DFT results

## Sr2MgCl6 (P21/c)
r²SCAN+rVV10 results
number of 3p electrons per chlorine atom in filled states: 5.8
Cl 3p-band center vs. VBM (occupied states): -1.30 eV